Formula, Symmetry, Case, Theory, WF [eV]
rock-salt PrN, Fm-3m, (100) surface, r2SCAN, 3.04